PBEsol, of the electrons alone, at long wavelengths run on cubic BaZrO₃ (Pm3̄m) finished: index of refraction = 2.221, refractive index anisotropy (Δn) = 0.000
the Bethe-Salpeter equation (on r2SCAN's bands) run on KBa₂NH₂ (P3̄m1) finished: Bethe-Salpeter binding energy Eb of the first singlet exciton = 0.572 eV, energy of the first bright exciton relative to the lowest singlet exciton = 201 meV, total oscillator strength per unit volume of the lowest-energy bright exciton = 0.19 per nm³, singlet–triplet exchange splitting of the lowest exciton = 86.9 meV
DFT (PBEsol) run on Hf₅H₃ (R3̄m) finished: formation energy from the elements = -0.31 eV atom⁻¹
a calculation of effective masses (r2SCAN on HSE06's structure, without spin-orbit coupling) run on ilmenite-type CdGeO₃ finished: lowest hole effective mass in any crystal direction = 2.30 m0, mh* along the heaviest direction = 3.59 m0, vertical energy spacing from the valence band edge to the next band below = 0.36 eV, r2SCAN minimum direct CB1–CB2 splitting near the CBM = 4.23 eV, smallest separation ΔE_min to the next band for near-edge hole states = 0.00 eV
HSE06 hybrid DFT run on Ag₅SbSe₄Br₂ (Amm2) finished: calculated minimum direct band gap = 1.17 eV
HSE06 hybrid DFT run on rock salt MgTe finished: net magnetization = 0.00 μ_B/atom
r2SCAN+rVV10 run on 1T-TaTe₂ (P3̄m1) finished: width of the hyperbolic energy window = 0.00 eV, CIELAB chroma C*ab = 7, L* = 63, CIELAB a* = 5, color coordinate b* = 5, plasma energy (minimum over polarisation directions) = 2.48 eV
r2SCAN+rVV10 run on Lu₂GeTe (R3̄m) finished: formation energy from the elements = -1.27 eV atom⁻¹
r2SCAN meta-GGA run on CsCuHgTe₂ (I4̄m2) finished: V/N = 32.5 Å^3/atom
r2SCAN+rVV10 run on HfNF (R3̄m) finished: V/N = 11.4 Å^3/atom
r2SCAN, of the electrons alone, at long wavelengths run on SrMg₂In₂N₄ (Cm) finished: index of refraction = 2.534, refractive index anisotropy (Δn) = 0.095
r2SCAN meta-GGA run on LaTaF8 (P422) finished: calculated band gap = 5.13 eV